PtAu2O5 (P-1, #2) was studied in r2SCAN meta-GGA (remark: the magnetic order is undecided), where its magnetization M equals 0.0 Bohr magnetons per atom.
Cu5MnSe5 (I-4m2, #119) was studied in r²SCAN+rVV10, where its largest atom-resolved magnetic moment equals 4.13 μB, its magnetization equals 0.23 T, its magnitude of the spin polarization at the Fermi level equals 5 % and its lowest energy among non-FM spin configurations, referenced to FM equals 4.4 meV per magnetic atom.
In2SiSe5 (Cmc21) was studied in r²SCAN+rVV10, where its magnetization M equals 0.0 Bohr magnetons per atom.
ordered Be2GaGe1.5Si0.5N5 (10-2) (P21, #4) was studied in r2SCAN meta-GGA, where its ionization potential equals 6.2 eV.
Ti13Mn5Cu6O4 (R-3m) was studied in r2SCAN meta-GGA, where its mean atomic volume equals 13 Å³/atom.
Within r2SCAN meta-GGA, Ti2GeO2 (P1, #1) is found to have a mass density of 5.47 g/cm^3, an energy relative to the most stable decomposition products of 97 meV per atom, a cohesive energy of 5.98 eV atom⁻¹ and a N(EF) of 0.31 per eV per atom.
ZrNbTe5 (P21/m, #11) (spin polarisation off) was studied in r²SCAN+rVV10, where its mass density equals 6.79 g/cm^3, its cohesive energy equals 4.29 eV atom⁻¹ and its N(EF) equals 0.403 per eV per atom.
Within r2SCAN meta-GGA, ZrFe3Co8Al4 (I4/mmm, #139) is found to have a formation enthalpy of -0.4 eV atom⁻¹.
Ca2BiCl (P63/mmc, #194) was studied in r2SCAN meta-GGA, where its mean atomic volume equals 31 Å³/atom.
Measurements on Fe (Im-3m) find a mean surface energy of 1.95 J/m². alpha-Fe (411) was studied in r2SCAN meta-GGA, where its surface formation energy equals 2.6 J m-2.
W4Fe2Ge (Pnma) was studied in r2SCAN meta-GGA, where its formation enthalpy equals 0.1 eV atom⁻¹.
Within r2SCAN meta-GGA, HfOsB2 (Pnma, #62) is found to have a mass density of 14.27 g/cm^3, an energy relative to the most stable decomposition products of 84 meV per atom, a cohesive energy of 7.43 eV atom⁻¹ and a N(EF) of 0.21 per eV per atom.
Ba4TiIr2O12 (P63mc) was studied in r2SCAN meta-GGA, where its formation enthalpy equals -2.3 eV atom⁻¹.
AlTh2ON3 (I4mm, #107) was studied in r2SCAN meta-GGA, where its shear modulus of elasticity equals 118 GPa and its elastic modulus equals 295 GPa.
MgSc2ZrO6 (R3, #146) was studied in r2SCAN meta-GGA, where its bulk modulus equals 173 GPa.
Zr2S5 (Cmcm) was studied in r²SCAN+rVV10, where its formation enthalpy equals -1.5 eV atom⁻¹.